First-principles data

a hydrogen-like model (on r²SCAN's band mass) predicts that a native lanthanum interstitial in monoclinic La1 S1 Se1 (space group P21/c, no. 14) (remark: a hydrogen-like estimate) has a depth of the defect donor level from the conduction band edge (HSE06 hybrid functional) of 0.01 eV.